First-principles data

r²SCAN+rVV10 run on monoclinic CsRb2TlSe2 (P21/m, #11) finished: net spin moment = 0.00 μB/atom